Simulation summary

* B₆P₂AsSb₃ (#156), neutral antimony vacancy (site 1 of 3), simulation box of 48 atoms: TASK net magnetic moment of the simulation cell (spin only) 1.034 μB, largest local spin magnetic moment μ_spin 0.359 μB
* K3ReC4N4O2 (P-1), neutral N-on-C antisite (site 1 of 2), 28-atom cell: DFT (r2SCAN) net magnetic moment of the simulation cell (spin only) 1 μB
* monoclinic gallium monotelluride, mercury incorporated on the gallium sublattice (site 1 of 3), site fraction 1/18: rVV10 (remark: doubtful) net magnetic moment of the simulation cell (spin only) 0.136 μB, largest local spin magnetic moment μ_spin 0.015 μB
* Sr2Nb2O7 (C2/m), neutral Sr vacancy, 33-atom cell: r2SCAN+D3(BJ) net magnetic moment of the simulation cell (spin only) 2 μB, largest local spin magnetic moment μ_spin 0.768 μB
* quadruple perovskite YMn₃Al₄O₁₂, germanium incorporated on the manganese sublattice, site fraction 1/6: PBEsol+SOC (remark: not the ground state) net magnetic moment of the simulation cell (spin only) 20.9 μB, largest local spin magnetic moment μ_spin 4.354 μB, largest orbital moment magnitude on any atom 0.023 μB
* ordered Si₀.₅Ge₀.₂₅Sn₀.₂₅ (#115), erbium incorporated on the tin sublattice, site fraction 1/8: DFT (PBEsol) (remark: doubtful) net magnetic moment of the simulation cell (spin only) 2.889 μB, largest local spin magnetic moment μ_spin 2.599 μB
* ordered ZnS₀.₅Se₀.₅ (#25), neutral zinc on the sulfur site (site 1 of 3), simulation box of 24 atoms: DFT (r2SCAN) (remark: doubtful: the moment doesn't fit the electron count, so bands are partly filled on this k-mesh) net magnetic moment of the simulation cell (spin only) 0.902 μB, largest local spin magnetic moment μ_spin 0.122 μB
* CsKS (#129), neutral cesium vacancy, simulation box of 24 atoms: vdW-DF-C09 (remark: doubtful: the moment doesn't fit the electron count, so bands are partly filled on this k-mesh) net magnetic moment of the simulation cell (spin only) 0.878 μB, largest local spin magnetic moment μ_spin 0.138 μB
* Sr2SbBr (R-3m), neutral Br vacancy, 28-atom cell: DFT (PBEsol) (remark: doubtful) net magnetic moment of the simulation cell (spin only) 1.001 μB
* SrRuO₃ (monostrontium ruthenate) (#140), chromium incorporated on the ruthenium sublattice, site fraction 1/8: hybrid DFT (HSE06) (remark: doubtful: the run may have ended in a false, metastable or unconverged electronic or spin state) net magnetic moment of the simulation cell (spin only) 11.02 μB, largest local spin magnetic moment μ_spin 2.786 μB
* alpha-PbO2-type tin(IV) oxide (#60), lutetium incorporated on the tin sublattice, 25% Lu substitution: DFT (PBEsol) net magnetic moment of the simulation cell (spin only) 1 μB, largest local spin magnetic moment μ_spin 0.177 μB
* GeSe₂ (germanium(IV) selenide) (#122), scandium incorporated on the germanium sublattice, site fraction 1/10: DFT (r2SCAN) net magnetic moment of the simulation cell (spin only) 0.925 μB, largest local spin magnetic moment μ_spin 0.063 μB
* RbFeS2O8 (P-3), N substituting for O (4-fold site), 1 in 24: DFT (r2SCAN) (remark: not the ground state) net magnetic moment of the simulation cell (spin only) 16 μB, largest local spin magnetic moment μ_spin 4.100 μB
* Hf5S8Se2, neutral Se vacancy in a sheet, 30-atom cell: TASK (remark: doubtful: the moment doesn't fit the electron count, so bands are partly filled on this k-mesh) net magnetic moment of the simulation cell (spin only) 1.333 μB, largest local spin magnetic moment μ_spin 0.362 μB
* VS₂N₃Br₂ (#2), neutral sulfur vacancy (site 1 of 2), simulation box of 32 atoms: DFT-LDA (remark: doubtful: the moment doesn't fit the electron count, so bands are partly filled on this k-mesh) net magnetic moment of the simulation cell (spin only) 1.472 μB, largest local spin magnetic moment μ_spin 0.979 μB
* alpha-rubidium azide, barium incorporated on the rubidium sublattice, site fraction 1/8: DFT (PBEsol) (remark: doubtful) net magnetic moment of the simulation cell (spin only) 0.311 μB, largest local spin magnetic moment μ_spin 0.013 μB
* ZnIn₂SSe₃ (#1), antimony incorporated on the selenium sublattice (site 2 of 3), site fraction 1/15: DFT-LDA net magnetic moment of the simulation cell (spin only) 0.999 μB, largest local spin magnetic moment μ_spin 0.606 μB
* Sc₃AlO₆ (#36), nitrogen incorporated on the oxygen sublattice (site 2 of 4), site fraction 1/24: SOGGA11 net magnetic moment of the simulation cell (spin only) 1 μB, largest local spin magnetic moment μ_spin 0.460 μB
* FeIn₂Se₄ (iron diindium tetraselenide) (#82), bismuth incorporated on the iron sublattice, site fraction 1/5: AM05 net magnetic moment of the simulation cell (spin only) 15 μB, largest local spin magnetic moment μ_spin 3.361 μB
* CuZrI₆ (#5), neutral iodine vacancy (next to 1 Zr), simulation box of 32 atoms: r2SCAN+rVV10 net magnetic moment of the simulation cell (spin only) 3 μB, largest local spin magnetic moment μ_spin 0.352 μB
* KMg₂Cd₂As₃ (#166), neutral arsenic vacancy (4-fold site), simulation box of 32 atoms: r2SCAN+D3(BJ)-ATM (remark: doubtful: the moment doesn't fit the electron count, so bands are partly filled on this k-mesh) net magnetic moment of the simulation cell (spin only) 0.556 μB, largest local spin magnetic moment μ_spin 0.043 μB
* ilmenite nickel titanium trioxide (#148), lanthanum incorporated on the titanium sublattice, site fraction 1/8: PBEsol+U (remark: not the ground state) net magnetic moment of the simulation cell (spin only) 15 μB, largest local spin magnetic moment μ_spin 1.788 μB
* LiLa₂FeO₆ (#148), silicon incorporated on the lithium sublattice, site fraction 1/4: SCAN+rVV10 (remark: not the ground state) net magnetic moment of the simulation cell (spin only) 15 μB, largest local spin magnetic moment μ_spin 3.261 μB
* Zr₃GeO₈ (#121), rhenium incorporated on the germanium sublattice, site fraction 1/4: MS0 net magnetic moment of the simulation cell (spin only) 1 μB